Crystal, Symmetry, System, Theory, Result
Rh, #225, "tensile loading in the [210] direction, uniaxial stress state", DFT-r2SCAN, spacing of the Rh-Rh neighbours stretched most by the load at 0% strain in tension 2.687 Å; spacing of the Rh-Rh neighbours stretched most by the load at 1% strain in tension 2.709 Å; spacing of the Rh-Rh neighbours stretched most by the load at 2.5% strain in tension 2.743 Å; spacing of the Rh-Rh neighbours stretched most by the load at 5% strain in tension 2.801 Å; spacing of the Rh-Rh neighbours stretched most by the load at 7.5% strain in tension 2.864 Å; spacing of the Rh-Rh neighbours stretched most by the load at 8.8% strain in tension 2.899 Å
AlRh, #221, "under (112)[1̄1̄1] shear, all other stress components relaxed", DFT-r2SCAN, length of the most stretched Rh–Rh bond at 38.5% shear strain 3.645 Å